Simulation summary

Q: What does PET-OMAD-S (machine-learned potential) give for NiCu3La6 in Amm2 (uniaxial [010] strain of +0.5%)?
A: The energy relative to the unstrained cell is 0.073 meV/atom and the uniaxial stress, positive in tension is 0.185 GPa.

Task: estimate the GFN1-xTB (tight binding) result for hexagonal diamond Sn in P63/mmc (-1% biaxial strain in the (0001) plane).
Answer: energy relative to the unstrained cell 2.125 meV/atom and mean in-plane stress, positive in tension -1.042 GPa

Q: What does vdW-DF3-opt1 give for CsHF in C2/m (uniaxial strain ∥ [100]: +1.5%, transverse dimensions constant)?
A: The energy relative to the unstrained cell is 0.648 meV/atom and the uniaxial stress, positive in tension is 0.644 GPa.

Q: What does MS1 give for In2AlNAs2 in I-4m2 (+1% biaxial strain in the (001) plane)?
A: The energy relative to the unstrained cell is 1.386 meV/atom and the mean in-plane stress, positive in tension is 1.116 GPa.

Task: estimate the DFT-PBEsol result for Zn5S3SeTe in R3m (+3% biaxial strain in the (10-10) plane).
Answer: energy relative to the unstrained cell 14.00 meV/atom and mean in-plane stress, positive in tension 3.369 GPa

Q: What does MACE-MPA-0 (machine-learned potential) give for AlAg2BS4 in I-4 (+1.5% (001) biaxial strain)?
A: The energy relative to the unstrained cell is 2.110 meV/atom and the mean in-plane stress, positive in tension is 1.169 GPa.

Task: estimate the DFT (LDA) result for KBrCl2 in R-3m ([1-100]–[0001] shear strain: +1.5%).
Answer: energy relative to the unstrained cell -0.007 meV/atom and shear stress -0.007 GPa

Task: estimate the MS0 result for Hf2Ge in I4/mcm (uniaxial strain ∥ [100]: +4.5%, transverse dimensions constant).
Answer: energy relative to the unstrained cell 28.21 meV/atom and uniaxial stress, positive in tension 10.18 GPa